When interstitial H in a-InGaZnO4 cooled at a rate of 3 K ps⁻¹ (averaged across 5 hydroxyl sites whose O is coordinated to 1 In and 2 Zn) is calculated with HSE06 (remark: a learned potential made the glass; not checked against measurements), the lowest barrier for a single proton hop to another O in the +1 charge state is 0.71 eV.